hydroxylated monoclinic HfO2(-111), with 2.3 terminal OH and 2.3 bridging OH per nm², reaction Hf(NEtMe)4 → Hf(NEtMe)3* + NEtMe* (with further changes of bonds; Hf(NEtMe)4 = tetrakis(ethylmethylamido)hafnium), 1.31 nm² cell, gas at 10 Pa | transition-state theory on HSE06-D3(BJ)//r2SCAN+rVV10 (remark: r2SCAN+rVV10 missed its lab check on sticking probabilities; crowded by its periodic images; with estimated vibrations) | log10(k/s⁻¹) from the adsorbed state at 250 °C 5.4
bare W(110), reaction Zr(NMe2)4 → Zr(NMe2)3* + NMe2* (Zr(NMe2)4 = tetrakis(dimethylamido)zirconium) at a full inhibitor layer of aniline (bound by aniline → C6H6N* + ½ H2; 2.7 per nm²), 1.48 nm² cell, gas at 10 Pa | transition-state theory on r2SCAN+rVV10 (remark: not checked against measurements; an unconfirmed saddle; the product can fall back, so it assumes a further step that takes 1 s; with estimated vibrations) | log10 of the net turnover frequency in s⁻¹ at 150 °C, neglecting competing reactions -19.4 | log10 of the net turnover frequency in s⁻¹ at 250 °C, neglecting competing reactions -17.0 | log10 of the net turnover frequency in s⁻¹ at 350 °C, neglecting competing reactions -15.8
clean TiN(100) surface, reaction [C4H9S]* + InMe3 → Me* + [C4H9S]InMe2 (InMe3 = trimethylindium) at a full inhibitor layer of butanethiol (bound by BuSH → C4H9S* + ½ H2; 5.6 per nm²), less one molecule per cell,, 1.78 nm² supercell | rev-vdW-DF2//r2SCAN+rVV10 (remark: not checked against measurements; from a constrained structure, not a true saddle; the products lie above the transition state; the reference layer relaxed to a lower form; the top may be a constrained point on the way into the layer) | TS energy relative to separated reactants 0.21 eV
methylated amorphous SiO2 (a model of SiOCH), with 2.8 Si-CH3 and 1.4 OH per nm², reaction O-H* + TiI4 → O-TiI3* + HI at a full inhibitor layer of (dimethylamino)trimethylsilane (bound by SiMe3(NMe2) + H* → SiC3H9* + C2H7N; 0.7 per nm²), 1.45 nm² cell, gas at 10 Pa | transition-state theory on HSE06-D3(BJ)//r2SCAN+rVV10 (remark: not checked against measurements; one patch of a glass that a learned potential made; the slab may have a lower form; with estimated vibrations) | Arrhenius activation energy referenced to the adsorbed state at 400 °C 1.00 eV | log10(k/s⁻¹) from the adsorbed state at 400 °C 5.8 | log10(k_rev/s⁻¹) at 400 °C 8.4 | Ea for desorption of the gaseous product (Arrhenius, 400 °C) 0.43 eV | log10 of the desorption rate constant of the gaseous product in s⁻¹ at 400 °C 10.9 | log10 of the reaction probability per impingement at T = 400 °C -5.5